Simulation summary

Calculations on a free-standing (-111) film of 5 cation layers cut from monoclinic (P21/c) ZrO2 (with 1 × (3 O replaced by 2 N) on each face per 44 Å² cell) with one-shot HSE06 on r2SCAN+rVV10 orbitals and geometries (remark: not checked against measurements) yield a surface energy (mean of both faces, relative to the crystal and free NH3 and H2O at 0 K) of 2.83 J/m2, a relative energy (references: monoclinic P21/c bulk, free NH3 and free H2O, 0 K) of 782.9 meV per cation, a reaction energy per 3 O replaced by 2 N in the bare film, consuming NH3 and releasing H2O (negative if favorable) of 4.939 eV and an ionization potential change ΔI compared with the bare slab (bulk valence band top to vacuum level, both faces averaged) of -0.90 eV. Calculations on a substrate-free HfO2 film 6 cation layers thick, cut parallel to the (010) plane of the monoclinic P21/c crystal (surface loading of 1 NH3 for every 26 Å² of each face) with r2SCAN+rVV10 (remark: not checked against measurements) yield a surface energy (mean of both faces, relative to the crystal and free NH3 at 0 K) of 1.20 J/m2, a total energy referenced to the bulk monoclinic (P21/c) crystal and isolated NH3 molecules at T = 0 K of 328.3 meV per cation and a ΔE per adsorbed NH3 with respect to the clean film (negative when adsorption is favored) of -0.984 eV. With one-shot HSE06 on r2SCAN+rVV10 orbitals and geometries, we obtain for a substrate-free Hf0.5Zr0.5O2 film 6 cation layers thick, cut parallel to the (010) plane of the monoclinic P21/c crystal (1 × (2 N replacing 3 O) per 27 Å² on each of the two faces, Hf planes alternating with Zr planes) (remark: not checked against measurements) a surface energy (mean of both faces, relative to the crystal and free NH3 and H2O at 0 K) of 4.70 J/m2, a relative energy (references: monoclinic P21/c bulk, free NH3 and free H2O, 0 K) of 1299.0 meV per cation, a reaction energy per 3 O replaced by 2 N in the bare film, consuming NH3 and releasing H2O (negative if favorable) of 5.547 eV and an ionization potential change ΔI compared with the bare slab (bulk valence band top to vacuum level, both faces averaged) of -1.00 eV.